First-principles data

tetragonal HgPdYGe2 (space group I-4m2), in the unit cell of YPdZnGe2 by r2SCAN meta-GGA -> lowest optical phonon at the zone centre (negative if imaginary) 63.21 cm⁻¹
monoclinic FeAgNaBr4 (space group P2/m) by optB88-vdW -> net magnetic moment 0.57 μB per atom
trigonal TiHfN (space group P3m1) by PET-OMat-S (machine-learned potential) -> volume 14.1 Å³ per atom
BaSrCa2O2Se2 (space group P3m1) by HSE06 hybrid DFT -> volume 26.3 Å³ per atom
rhombohedral ordered MgHf0.5Ti0.5O3 (space group R3), uniaxial strain ∥ [0001]: +1.5% by r2SCAN meta-GGA -> volume 10.8 Å³ per atom
ZrTa2Ge2Si4 (space group C222) by DFT (PBEsol) -> elastic Debye temperature 516.0 K
RhCuAl2 (space group Fm-3m) by HSE06 hybrid DFT -> elastic constant C44 104.2 GPa, Poisson's ratio (Hill average) 0.342
rhombohedral Al5N2P3 (space group R3m) by PET-OMat-S (machine-learned potential) -> bulk modulus 100 GPa
HfGeSi2O8 (space group Immm) by r2SCAN meta-GGA -> lowest optical phonon at the zone centre (negative if imaginary) 51.68 cm⁻¹
orthorhombic InTi2B2 (space group Cmmm) by r2SCAN meta-GGA -> resistivity at 300 K 22.6 μΩ cm
hexagonal RuWVC (space group P-6m2) by r2SCAN meta-GGA -> volume 12.1 Å³ per atom
trigonal Ca2GeS3 (space group P-3m1) by DFT (PBEsol) -> volume 21.5 Å³ per atom